Calculated properties

cubic NiPdTiSi (space group #216) by MACE-MPA-0 (machine-learned potential) → ΔE$_f$ -0.53 eV/atom
AuCu2Al (space group Pmmm), on the lattice of AuCu2Zn by DFT (PBEsol) → electronic DOS in a window of about ±0.2 eV centered on the Fermi energy 0.297 states/eV per atom, Fermi-surface average of v$_F$ 9.584 10⁵ m/s, direction-averaged ω$_p$ 7.900 eV, ⟨ρλ⟩ (orientational average) 8.411 10⁻¹⁶ Ω m²